DFT results

[WC] K2MgGeSe4 in I-42m: m_e* = 0.55 mₑ
[HSE12+SOC] CsPdBr3 in C2/m: m_e* = 3.22 mₑ
[r²SCAN+rVV10] ordered In₀.₈Al₀.₂As in I4̄: m_e* = 0.04 mₑ
[r2SCAN] zirconium titanium palladium antimonide Zr₂TiPd₄Sb₄ in I4̄2m: m_e* = 0.41 mₑ
[HLE17] InGaS3 in Cmc21, sheet, 2 layers: m_e* = 0.35 mₑ
[r2SCAN] Mg₂Sn₃Se₂Te₃ in Immm: m_e* = 0.26 mₑ
[BEEF-vdW] cesium ruthenium oxide Cs₄RuO₄ in C2/m: m_e* = 4.05 mₑ
[r²SCAN+D3(BJ)-ATM] ordered Mg₁.₅Cd₀.₅SnO₄ in Pm: m_e* = 0.30 mₑ
[LDA] calcium cadmium iodide Ca₂CdI₆ in P3̄1m, two-dimensional crystal, 1 layer thick: m_e* = 0.81 mₑ
[PBEsol] InAl3P3As in Pm: m_e* = 0.39 mₑ
[PBEsol] InGa2Al3Sb2P4 in P1 (remark: doubtful): m_e* = 0.27 mₑ
[rVV10] ZrHf₂S₂Se₄ in C2/m, two-dimensional crystal, number of layers: 2 (remark: doubtful): m_e* = 0.38 mₑ
[HSE06+D3(BJ)] BiSbSeTe₂ in Cm, two-dimensional crystal, number of layers: 2: m_e* = 0.10 mₑ
[LDA] CdNa₂GeO₄ in I4̄: m_e* = 0.35 mₑ
[HSE03] N₂S₃Cl₂ in P2₁, two-dimensional crystal, 1 layer thick: m_e* = 0.81 mₑ
[TASK] ordered In₀.₅Ga₀.₅Se₀.₅Te₀.₅ in P3m1: m_e* = 0.19 mₑ
[PBEsol] nickel tantalum oxide NiTaO₄ in I4₁md (remark: doubtful): m_e* = 2.09 mₑ
[PBEsol] PbSnK₄Se₂Te₂ in Pm: m_e* = 0.35 mₑ
[PBEsol] ordered LiIn₀.₅Ga₀.₅S₂ in I4̄: m_e* = 0.31 mₑ
[PBEsol] ordered Mg₀.₁₂₅Cd₀.₂₅Zn₀.₆₂₅O in Pm: m_e* = 0.10 mₑ
[MS1] ordered LiAl₀.₅Ga₀.₅Te₀.₅Se₁.₅ in P1: m_e* = 0.36 mₑ
[r²SCAN+D3(BJ)] ordered MoS₀.₅SeTe₀.₅ in Cm, two-dimensional crystal, 1 layer thick: m_e* = 0.60 mₑ
[PBEsol] ordered SrSi₀.₅Ge₀.₅F in Cm (remark: doubtful): m_e* = 0.29 mₑ
[LDA+U] CrGe₂F₆ in P1̄, two-dimensional crystal, 1 layer thick (remark: doubtful): m_e* = 2.79 mₑ